Simulation summary

With r2SCAN+rVV10, we obtain for the reaction HBr(g) → HBr(surface, split or whole) on (001) surface of monoclinic WO₃, bare at first, then loaded with 1.8 HBr per nm² (A = 1.08 nm² per surface cell) (remark: not checked against measurements) a mean energy of reaction for building up this coverage from zero of -0.98 eV and a mean reaction energy between 0.9 nm⁻² and this coverage of -1.17 eV.